First-principles data

## wurtzite ZnSe (P63mc)
CHGNet 0.3.0 (machine-learned potential) results
shear modulus (Hill average): 17.42 GPa
Young's modulus (Hill average): 46.41 GPa
elastic constant C11: 71.93 GPa
elastic constant C12: 40.15 GPa
elastic constant C13: 28.73 GPa
elastic constant C33: 76.75 GPa
lab value: ZnSe (F-43m): shear modulus 29.1 GPa, Young's modulus 69.6 GPa

## Ru5Co (P-3m1, No. 164), ε_biax = -3% in the (0001) plane
DFT-PBE results
density of states within about 0.4 eV of the Fermi level: 0.963 states/eV per atom
spin polarisation near the Fermi level: -2.61 %
largest spin moment on one atom: 1.161 μB
energy relative to the unstrained cell: 53.43 meV/atom
mean in-plane stress, positive in tension: -22.34 GPa

## Ta2NbSi6 (C222)
revPBE results
remark: doubtful: it includes the strain energy of another functional's geometry
formation energy: -0.47 eV per atom

## Ag2Pb (Fm-3m, No. 225)
DFT-PBEsol results
remark: without LO-TO splitting
highest zone-center phonon: 125 cm⁻¹

## RuNiAl3 (I4mm, No. 107)
PET-OMat-S (machine-learned potential) results
volume: 13.3 Å³ per atom

## W2MoTaSe8 (P3m1, No. 156), at 4 gigapascals
PBE+D3(BJ) results
volume: 18.9 Å³ per atom

## In2Ga3N5 (C2)
DFT-PBE results
volume: 13.3 Å³ per atom

## RbLaAu4O8 (I-4, No. 82), ε_biax = -3.6% in the (001) plane
MACE-MPA-0 (machine-learned potential) results
volume: 14.4 Å³ per atom